With ωB97M-V/SMD//B3LYP-D4, we obtain for the second transition state in the aqueous cleavage of the Si-H bond of Si(OH)-H on an edge of a ten-atom cage cut from silicon and capped with H, as on a (100) face (a cluster model of silicon) by F⁻ with NH4⁺ (3 further explicit waters, etchant at 1 mol/L, its parts already together, associative path; at this point: Si-H breaks and H transfer) a Si-H Wiberg bond order (bond to the leaving group) of 0.27, an IAO partial charge of the central Si of 1.07 e and an IAO atomic charge on the departing H atom of -0.28 e.
Calculations on the Ge_Al-Ge_Al associate in α-Al2O3 (charge -1, spin 1/2, about C1 symmetry, nucleus: Al with 6 O at 1.82 to 1.99 Å, 2.85 Å from the atom with the most spin) with r2SCAN on HSE06 geometries (remark: this charge is never the stable one; the isotropic part lacks core polarization) yield an isotropic component of the aluminum-27 hyperfine interaction of -4.84 MHz and a b(²⁷Al) = (A_∥ − A_iso)/2 of 0.47 MHz.
Calculations on the reaction CH2CH(CH3)2* → H* + CH2C(CH3)2(g) (β-hydride elimination; the group's β H atom goes to a surface Ge atom that is two bonds from its site) at the two atoms of one dimer (Ge-CH2CH(CH3)2 and Ge-H) on Ge(001) 2×1 surface without co-adsorbates (2.56 nm² cell) with r2SCAN+rVV10 yield a change in activation barrier due to zero-point energy of -0.18 eV and a zero-point correction to ΔE_rxn, to the separated products of -0.14 eV.
Calculations on a recoiling C atom in SiC (P63mc) (4H polytype, on one of the polytype's inequivalent sites, bonded to 4 Si, 192-atom cell at 0 K, kicked about 3° off the line of one of its bonds, away from that neighbour, 68° from pointing at a bonded neighbour, 112° from the c axis, on a line that passes 1.6 Å from the Si atom 3.2 Å ahead) with r2SCAN molecular dynamics (remark: not checked against measurements; from the kinematics of one head-on collision with a free atom) yield a threshold Xe ion energy for any lasting displacement damage of 70.3 eV and an electron beam energy threshold for any lasting displacement damage of 107 keV.